Compound  Space group  Functional  Harmonic average of the effective mass of holes over crystal directions [m_0]
yttrium tantalate  P-4m2, no. 115  DFT (PBEsol)  1.340